First-principles data

Task: estimate the MVS result for the (001) face of KCN (#59) (15.8 Å thick film).
Answer: ionization energy 6.68 eV

Task: estimate the DFT (PBEsol) result for the (001) face of YAu2 (#139) (13.4 Å thick film).
Answer: surface energy per unit area 1.46 J m-2

Task: estimate the r2SCAN meta-GGA result for BaMg8Al4 (I4/mmm).
Answer: a-axis length 10.05 Å and c 5.765 Å

Task: estimate the r2SCAN meta-GGA result for Zn substituting for Ir (4-fold site) in Mg2Ir5CuB2 (P4/mbm) (1 in 20) (remark: doubtful).
Answer: substitution energy 0.89 eV

Task: estimate the rMS-RPBEl result for the (10-10) face of Mg5Bi (#189) (14.4 Å thick film) (remark: doubtful: it includes the strain energy of another functional's geometry).
Answer: surface energy per unit area 0.70 J m-2

Task: estimate the HISS result for the (100) surface of Zr2ZnAl (I4/mmm) (8.6 Å film).
Answer: density of states N(E) averaged over approximately E_F ± 0.2 eV 0.735 states/eV per atom

Task: estimate the DFT (PBEsol) result for a neutral titanium vacancy in TiNb4C4 (#87) (36-atom simulation cell).
Answer: density of states N(E) averaged over approximately E_F ± 0.4 eV 0.345 states/eV per atom

Task: estimate the HSE06 hybrid DFT result for the (001) face of IrSbTe (#198) (9.6 Å thick film).
Answer: electron affinity (EA) 4.46 eV

Task: estimate the DFT-LDA result for a neutral As vacancy (site 1 of 2) in Al7P5As2 (R3m) (56-atom cell, from the pure elements) (remark: doubtful: it includes the strain energy of another functional's geometry).
Answer: ΔE_f 4.02 eV

Q: What does DFT (PBEsol) give for an aluminum substitutional on zinc in ordered Mg0.25Cd0.25Zn0.5Te (#38) (1/8 substitution) (remark: doubtful)?
A: The substitution energy is 1.03 eV.

Task: estimate the optB88-vdW result for a bromine substitutional on sulfur (site 3 of 7) in TaW3S7Te (#1) (1/14 substitution) (remark: doubtful: it includes the strain energy of another functional's geometry).
Answer: substitution energy 0.24 eV

Q: What does r2SCAN+D3(BJ)-ATM give for a sulfur substitutional on nitrogen in B5N4P (#82) (1/16 substitution)?
A: The calculated largest spacing between adjacent energy levels near the Fermi level is 3.268 eV and the calculated E_gap (HOMO-LUMO) is 0.000 eV.